Simulation summary

According to HSE06 ΔSCF, an O atom (bonded to 1 Si at 1.67 Å and 2 Hf at 2.03 to 2.25 Å; 2.9 Å from the defect's centre; 0.2 Å into the amorphous SiO2 from the interface) at an O vacancy with added F (charge +1; 1.2 Å into the amorphous HfO2 from the interface) in a stack of amorphous HfO2/amorphous SiO2 heterostructure (remark: atoms' shifts narrowly missed their lab check; one small model of the interface; includes a wider rearrangement of the stack) has an O 1s core-level shift (CLS) referenced to the same atom in the defect-free cell of 0.45 eV.
At the r²SCAN ΔSCF level, an O atom (of a hydroxyl; neighbours In at 2.18 Å (which has 6 O), Ga at 2.24 Å (6 O), In at 2.25 Å (6 O); H at 0.979 Å; 0.98 Å from the defect) at interstitial H (charge +1; as a hydroxyl; nearest metals Ga at 2.6 Å, In at 2.7 Å, In at 2.8 Å, In at 2.8 Å and Ga at 3.1 Å) in amorphous oxide of In and Ga in the atomic ratio 2:1 (remark: a learned potential made the glass; without the cell's charged background, about 0.2 eV higher per unit of positive charge) shows an O 1s core-level shift (CLS) from the mean O binding energy in the pristine film of 1.82 eV.
At the LAK ΔSCF on r²SCAN geometries level, an O atom (neighbours Ga at 1.93 Å (which has 4 O), Ga at 2.08 Å (4 O), In at 2.13 Å (6 O), In at 2.21 Å (6 O); 2.58 Å from the defect) at interstitial H (charge -1; as H on metal; nearest metals Ga at 1.6 Å, In at 2.8 Å, In at 3.1 Å, In at 3.3 Å and Ga at 3.3 Å) in amorphous In-Ga-Zn oxide (In:Ga:Zn = 4:1:1) (remark: not checked against measurements; a learned potential made the glass; usually not the lowest form at this charge; without the cell's charged background, about 0.2 eV higher per unit of positive charge) shows an O 1s core-level shift (CLS) from the mean O binding energy in the pristine film of -0.11 eV.
According to HSE06 ΔSCF, an O atom (bonded to 3 Hf at 1.96 to 2.07 Å; 1.5 Å from the defect's centre; 2.2 Å into the amorphous HfO2 from the SiO2/HfO2 interface nearest the channel's upper face) at an O vacancy (charge +2; 1.6 Å into the amorphous HfO2 from the SiO2/HfO2 interface nearest the channel's upper face) in a stack of HfO2/SiO2 (IL)/Si(001) (remark: atoms' shifts narrowly missed their lab check; one small model of the interface; includes a wider rearrangement of the stack; atoms move off their sites; the defect has rebonded away from its first site; a final state kept from drawing electrons into an empty level; includes this model's interface dipole; not converged with the cell's size) has an O 1s binding energy shift with respect to the average peak position within the amorphous SiO2 on top of the channel without the defect of -0.83 eV.
According to r²SCAN ΔSCF on r²SCAN+rVV10 geometries, an O atom (in CHMnO2; bonded to C; accepting an H bond from O) of the adsorbed product of the step O-Mn(EtCp)* + HCOOH → O-Mn(O2CH)* + EtCpH (earlier: Mn(EtCp)2 binds at O-H and loses EtCp as EtCpH) on OH-terminated α-cristobalite SiO2(101) bearing 4.9 single Si–OH groups per square nanometer (coverage = 0.61/nm2) (remark: not checked against measurements; the product may have lower forms) has an O 1s core-electron binding energy shift (ΔCEBE) relative to O bound to C in an isolated HCOOH molecule of -1.13 eV, an initial-state component of the O 1s binding energy shift with respect to O bound to C in gaseous HCOOH of 0.15 eV and a final-state effect on the O 1s core-electron binding energy shift from O bonded to C in gaseous HCOOH of -1.28 eV.
At the HSE06 ΔSCF on r²SCAN geometries level, Hg_{Ge} in argutite (GeO2) (charge -2, atom: O with 2 Ge at 1.79 to 1.80 Å and 1 Hg at 2.19 Å, 2.2 Å from the defect) (remark: such values missed their lab check) shows an O 1s core-electron binding energy shift (ΔCEBE) relative to the pristine lattice of -1.81 eV.
At the PBEsol ΔSCF on HSE06 geometries level, an O atom (bonded to 1 H at 1.00 Å and 2 Hf at 2.07 to 2.21 Å; bonded to the added H; 2.2 Å into the amorphous HfO2 from the interface) at an O vacancy with added 2 H (charge +4; 1.8 Å into the amorphous HfO2 from the interface) in a stack of amorphous HfO2/amorphous InGaZn4O7 heterostructure (remark: atoms' shifts narrowly missed their lab check; one small model of the interface; includes a wider rearrangement of the stack; the passivant doesn't stay bonded at the defect) shows an O 1s CLS vs. mean BE inside defect-free a-HfO2 of 2.12 eV, an initial-state component of the O 1s binding-energy shift, referenced to the average peak position inside the pristine a-HfO2 of 1.47 eV and a total minus initial-state O 1s BE shift, both measured from the mean line inside the amorphous HfO2 with the defect absent of 0.65 eV.
According to LAK ΔSCF on r²SCAN geometries, an O atom (neighbours Ga at 1.85 Å (which has 5 O), Zn at 2.15 Å (4 O), In at 2.23 Å (6 O), In at 2.25 Å (5 O); 2.44 Å from the defect) at an O vacancy (charge +2; the missing O was bonded to 2 In and 1 Ga; nearest metals Ga at 2.3 Å, In at 2.5 Å, Zn at 2.6 Å, In at 2.9 Å and Zn at 3.2 Å) in amorphous InGaZnO4 (cooled at 3 K/ps) (remark: not checked against measurements; a learned potential made the glass; includes a lasting rearrangement of the glass; without the cell's charged background, about 0.2 eV higher per unit of positive charge) has an O 1s core-level shift (CLS) from the mean O binding energy in the pristine film of 0.37 eV.
At the r²SCAN ΔSCF level, an O atom (neighbours Ga at 1.84 Å (which has 4 O), Ga at 1.93 Å (5 O), Zn at 2.02 Å (4 O); 2.47 Å from the defect) at an O vacancy with one H 2.4 Å away (charge -1; as H on metal; the missing O was bonded to 1 Ga and 2 Zn; the metals nearest to the vacant site are Ga at 1.4 Å, Zn at 1.6 Å, Zn at 1.7 Å, Ga at 3.3 Å and Ga at 3.4 Å) in amorphous oxide of Ga and Zn in the atomic ratio 1:1 (remark: not checked against measurements; a learned potential made the glass; metals trap two of the electrons; without the cell's charged background, about 0.2 eV higher per unit of positive charge) shows an O 1s core-level shift (CLS) from the mean O binding energy in the pristine film of -0.75 eV.
At the r²SCAN ΔSCF on r²SCAN+rVV10 geometries level, an O atom (bonded to C; one of 3 alike) of intact adsorbed dicobalt hexacarbonyl tert-butylacetylene on hydroxylated (-111) face of monoclinic-phase HfO2 bearing 2.3 terminal and 2.3 bridging OH groups per square nanometer (coverage = 0.76/nm2) (remark: not checked against measurements; less sure, as electrons probably drifted into a level that the hole pulls down) shows a core-level O 1s binding-energy shift (relative to O bonded to C in gaseous CCTBA) of -0.22 eV and a final-state (screening) part of the O 1s shift (relative to O bonded to C in gaseous CCTBA) of -0.86 eV.
According to r²SCAN ΔSCF on HSE06 geometries, an O atom (bonded to 2 Si at 1.56 to 1.65 Å with an angle of 172°; 4.4 Å from the defect's centre; 4.6 Å into the amorphous SiO2 from the interface) at an O vacancy (charge -2; 2.0 Å into the amorphous SiO2 from the interface) in a stack of SiO2/4H-SiC(11-20) stack (remark: atoms' shifts narrowly missed their lab check; one small model of the interface; its carriers may lie in a trap of the stack's own; the defect has rebonded away from its first site; not converged with the cell's size) has an O 1s core-level shift (CLS) referenced to the same atom in the defect-free cell of -1.95 eV.
At the PBEsol ΔSCF on r²SCAN+rVV10 geometries level, an O atom (bonded to N) of intact adsorbed NO on bare (100)-oriented copper surface (coverage = 0.99/nm2) (remark: not checked against measurements) shows a XPS chemical shift of O 1s vs. O bonded to 2 H in H2O(g) (adsorbate-free surface work function added) of -4.97 eV.